First-principles data

crystal  space group  system  theory  result
pyrite-type SiP2  Pa-3  neutral Si-on-P antisite, 24-atom cell  PBEsol  average outward displacement of the defect's nearest neighbors 0.008 Å; maximum change in position of a host atom 0.025 Å
trigonal Si2CGe  P3m1, no. 156  (11-20) surface, 3.5 Å film  PBEsol+D3(BJ)  IP 4.56 eV